Calculated properties

We ran G0W0@ωB97X-D3(BJ)//ωB97X-D3(BJ) on gaseous ZnMe(CH2Ph) (name: (benzyl)(methyl)zinc) and found that its IE of occupied level 1, numbered from the top with degenerate levels merged is 8.0 eV. When the splitting of surface-bound Al(CH3)2Cl into surface-bound Al(CH3)2 and Cl on the Al/Ir-terminated (110) face of IrAl already carrying 15.6 adsorbed iridium atoms per square nanometer (1.02 nm² cell) is calculated with harmonic transition-state theory on rev-vdW-DF2 (remark: this method missed its lab check on clean surfaces' barriers; a bond is so stretched that an adsorbate may be little more than its pieces; an adsorbed state may be short-lived; it may split as it lands; the barrier may be far too high, as the path may not begin at the reactant's lowest pose; may be too fast, as any rise to the separated fragments isn't counted), the log10 k_fwd (s⁻¹) at 200 °C is 8.2, the log10 k_fwd (s⁻¹) at 300 °C is 9.0 and the log10 k_fwd (s⁻¹) at 400 °C is 9.6. We ran CCSD(T)//ωB97X-D3(BJ) on the gas-phase dissociative ionization e⁻ + TaMeCl4 → TaMeCl3⁺ + Cl + 2 e⁻ (remark: not checked against measurements) and found that its thermochemical reaction threshold ΔE(0 K) is 10.65 eV. We ran ωB97M-V/SMD//B3LYP-D4 on hydrated F⁻ cleaving the Si-Si bond of SiH3-SiH3, a cluster model of silicon (2 further explicit waters, etchant at 1 mol/L, associative path) (remark: this method missed its lab check) and found that its Eel(product complex) − Eel(separated reactants) is -99.9 kJ mol⁻¹. When 2L WSSe (SWSe–SeWS, AbA BcB stacking) (under a vertical pressure of 1 GPa, sites lettered from the bottom, anions in capitals) is calculated with HSE06 on r²SCAN+rVV10 geometries (remark: not checked against measurements), the valence-band splitting Δv(K) between the two highest bands is 57 meV and the interlayer electrostatic potential difference (top minus bottom, averaged over each layer's atoms) is -43.4 mV. We ran LAK on r²SCAN geometries on an In atom (bonded to 6 O at 2.09 to 2.40 Å) in a-In–Ga–Zn–O with cation ratio In:Ga:Zn = 5:1:6 (defect-free, quenched sample 6) (remark: such values missed their lab check, which had only other elements; a learned potential made the glass) and found that its nuclear quadrupole interaction constant C_Q(¹¹⁵In) is -156 MHz. We ran ωB97M-V//ωB97X-D3(BJ) on gaseous Zn(dmp)2 (name: bis(3-dimethylaminopropyl)zinc) (remark: not checked against measurements) and found that its vertical ionisation energy (VIE) is 7.53 eV and its adiabatic IP is 6.56 eV. When As on N's site next to P on N's site in wurtzite GaN in P63mc (charge +1, spin 1/2, about C1 symmetry, nucleus: Ga with 2 N at 1.87 Å, 1 P at 2.23 Å and 1 As at 2.30 Å, 2.3 Å from the atom with the most spin) is calculated with DFT-HSE06 (remark: the sign means little, as η is near 1), the e²qQ/h for ⁶⁹Ga is 39.1 MHz and the EFG asymmetry parameter η is 0.98. We ran PBEsol ΔSCF on r²SCAN+rVV10 geometries on an O atom (bonded to H and O; donating an H bond to F) of intact adsorbed H2O2 on amorphous Al2O3 surface with F at an areal density of 7.2 atoms/nm² (coverage 0.90 per nm²) (remark: its lab check passed, but had no case like this; one small patch, and a learned potential made the glass; the surface is metastable, as it has a lower form; a bond of the surface opens; less sure, as electrons probably drifted into a level that the hole pulls down) and found that its binding energy Eb of the oxygen 1s level with respect to the vacuum level of the surface without adsorbates (calibrated to one measured line) is 541.00 eV and its oxygen 1s core-electron binding energy shift (ΔCEBE) from the same level in the substrate is 3.26 eV. When atomic I adsorbed on Al-terminated θ-CuAl2(001) precovered with 6.8 I per nm² (1.46 nm² cell) is calculated with rev-vdW-DF2 (remark: this method missed its lab check on clean surfaces; the surface itself rearranges), the E_ads (negative if bound) is -1.52 eV and the change in adsorption energy relative to the clean surface (positive = weaker binding) is 1.32 eV. We ran ωB97M-V//ωB97X-D3(BJ) on the gas-phase abstraction Rh(MeCp)(chd) + Br → Rh(cyclo[C(CH2)CHCHCHCH])(chd) + HBr (chd: 1,3-cyclohexadiene) (remark: this method missed its lab check on activation energies; the saddle lies below the separated products) and found that its Δ‡H at 298 K (doublet PES, referenced to separated reactants) is 3.7 kJ mol⁻¹. We ran r²SCAN-D4/SMD//B3LYP-D4 on the aqueous oxidation of the Si-Si bond of SiH(OH)-SiH2 in the ring SiH(OH)(SiH2)3 (a cluster model of amorphous silicon) by H2O2 (3 further explicit waters, etchant at 1 mol/L, multistep oxidation) (remark: this method missed its lab check; in ωB97M-V/SMD it lies below a neighboring minimum, so is no barrier from that side) and found that its G_rel of the Si–O bond-forming, H-transfer transition state TS1 (25 °C, zero at separated reactants) is 40.7 kJ mol⁻¹. We ran HSE06-D3(BJ)//r²SCAN+rVV10 on the etch step *InF3 + HF(g) → *InF3-F + H (on 1 O) (HF splitting its H-F bond) on fluorinated bixbyite In2O3(111), with 10.1 F per nm² (at a site with one In that starts bonded to O at 2.09, O at 2.17, O at 2.29, F at 2.11, F at 2.16 and F at 2.24 Å, 1.78 nm² cell) (remark: a surface atom is also pulled from its site; one edge is a state of the slab's back; the surface has many forms, and lower ones may exist) and found that its calculated band gap of the thin slab with adsorbed products, including surface states is 2.54 eV. We ran r²SCAN+rVV10 on wurtzite-structure GaN containing 16.7 at.% zinc and 16.7 at.% zirconium relative to total cations ((0001) film at -2% biaxial strain, one quasi-random Ga32Zn8Zr8N48 cell, uniform polarization reversal through the layered hexagonal structure) (remark: this method missed its lab check; real films switch at far lower fields) and found that its forward-switching intrinsic Ec, from the steepest gradient of the energy–polarization path is 37.9 MV/cm and its intrinsic switching field from the maximum slope of the energy path, backward is 37.4 MV/cm. When the reaction Ir(acac)(CO)2* → Ir(CH3C(O)CC(CH3)O)(CO)2* + H* on Ir(111) precovered with 11.2 Al per nm² (1.61 nm² cell, acac: acetylacetonate) is calculated with harmonic transition-state theory on rev-vdW-DF2 (remark: this method missed its lab check on clean surfaces' barriers; the barrier may be far too high, as the path may not begin at the reactant's lowest pose; the surface itself rearranges; the search may have missed a lower arrangement of the layer; the barrier may be too low, as DFT didn't follow the whole path; may be too fast, as any rise to the separated fragments isn't counted), the log10 of the reactive sticking coefficient at 300 °C is 0.0. We ran DFT-HSE06 on the Ti_Hf–Mg_Hf pair in baddeleyite-type hafnia (net spin 1 μB at charge -1 and 0 μB at charge -2) (remark: one charge is never the lowest (negative U); the host also self-traps holes; from an extrapolated curve; such barriers missed their lab check, and real ones can be far lower) and found that its hole capture barrier Eb (classical, CCD, initial charge state q = -2) is 0.00 eV and its Marcus hole-capture barrier, q = -2 is 0.01 eV. We ran CCSD(T)//ωB97X-D3(BJ) on the gas-phase dissociative ionization e⁻ + TaF4(NCO) → TaF4 + NCO⁺ + 2 e⁻ (remark: not checked against measurements) and found that its thermochemical reaction threshold ΔE(0 K) is 16.27 eV. When a freestanding (110)-oriented tetragonal Hf0.5Zr0.5O2 (P42/nmc) thin film with a thickness of 2 cation layers (indexed on a 3.6 × 3.6 × 5.2 Å cell, Hf and Zr in alternate planes, in-plane lattice relaxed, with areas as cut, bare) is calculated with r²SCAN+rVV10 (remark: not checked against measurements; the film left that phase as it relaxed, and what it became depends on the search), the surface excess energy per unit area relative to the parent crystal, averaged over both sides is 0.969 J m⁻², the relative energy with the bulk monoclinic (P21/c) phase set to zero is 888.0 meV per cation and the magnitude of the vacuum-level step across the film is 0.00 eV. When Ag grain-boundary diffusion in fcc Rh along the Σ5 (210)[001] symmetric tilt boundary is calculated with RPBE (remark: the same calculation in r2SCAN missed its lab check), the Em of the substitutional Ag–Rh vacancy pair along [001] is 1.58 eV, the Em of the substitutional Ag–Rh vacancy pair along [1-20] is 1.77 eV, the migration energy of the Ag interstitial or interstitialcy along [001] is 1.44 eV and the migration energy of the Ag interstitial or interstitialcy along [1-20] is 1.94 eV. When the band of the Hf-O stretch of OH bonded to Hf (mixed with the motion of the slab's own bonds; the higher in wavenumber of 2 such; one mode per cell) at the reacting site before the step O-H* + O-Hf(OH)3* → (O)2Hf(OH)2* + H2O (earlier: HfCl4 binds at O-H and loses Cl as HCl, then H2O replaces the grafted group's Cl with OH, releasing HCl (three times)) on a-SiO2 (4.1 OH/nm²) (1.5 nm² cell) is calculated with DFT-PBEsol (remark: not checked against measurements; one small patch, and a learned potential made the glass; less sure, as it couples to atoms that were held; rough, from few k-points), the IR band intensity per simulation cell (sum over both field directions parallel to the surface) is 41 km/mol. We ran r²SCAN molecular dynamics on the recoil ejection of Cl from the surface of initially bare TiN(111), ending in Ti, then modified (N replaced by 3 Cl: 3.2 per nm²) (kick along the outward normal to the Cl atom, which has 3 Cl-Ti bonds to the surface and is outermost, 0.93 nm² cell at 0 K) (remark: not checked against measurements) and found that its residual outward Ek of escaped Cl (est., E_recoil = 5.047 eV) is 0.21 eV and its residual outward Ek of escaped Cl (est., E_recoil = 6.866 eV) is 2.04 eV. When an O atom (bonded to 3 In and 1 Zn; to 4 In without the defect; 3.13 Å from the defect) at an O vacancy holding two H (charge 0; as two H on metals; the missing O was bonded to 3 In; nearest metals In at 1.8 Å, In at 2.2 Å, In at 2.3 Å, In at 3.1 Å and In at 3.3 Å) in amorphous indium-zinc oxide (5:1 In:Zn) is calculated with LAK on r²SCAN geometries (remark: such values missed their lab check; a learned potential made the glass; includes a lasting rearrangement of the glass), the nuclear quadrupole coupling constant C_Q of ¹⁷O is 1.55 MHz. When the Os_Si defect in titanium disilicide in Cmcm (the lowest of the inequivalent sites, rich limits set by the pure elements or spontaneous vacancies, ignoring other compounds) is calculated with PBEsol on r²SCAN geometries (remark: not checked against measurements), the dissolution energy of Os from bulk Os (Ti-rich) is -0.25 eV and the dissolution energy of Os from bulk Os (Si-rich) is 0.76 eV. We ran PBEsol ΔSCF on r²SCAN+rVV10 geometries on a Cl atom (bonded to Mo, and to Y of the surface; Cl-Mo 2.42 Å, Cl-surface Y 3.08 Å) of intact adsorbed MoO2Cl2 on bare bixbyite Y2O3(111) (coverage 0.52 per nm²) (remark: its lab check passed, but had no case like this; partly dissociated, with a bond stretched by over 18%; at best metastable, as a reacted form is lower) and found that its binding energy Eb of the chlorine 2p3/2 level with respect to the vacuum level of the surface without adsorbates (calibrated to one measured line) is 204.19 eV.